Calculated properties

Calculations on an O atom (neighbours Ga at 1.93 Å (which has 5 O), Zn at 2.15 Å (4 O), In at 2.23 Å (6 O), In at 2.23 Å (4 O); 2.47 Å from the defect) at an O vacancy (charge +2; the missing O was bonded to 1 In, 1 Ga and 1 Zn; nearest metals Ga at 2.1 Å, Zn at 2.1 Å, In at 2.5 Å, Ga at 3.0 Å and Zn at 3.4 Å) in InGaZnO4 in the amorphous phase with r2SCAN ΔSCF (remark: not checked against measurements; a learned potential made the glass; without the cell's charged background, about 0.2 eV higher per unit of positive charge) yield an O 1s XPS binding energy shift vs. the mean over O atoms in the defect-free film of 0.39 eV.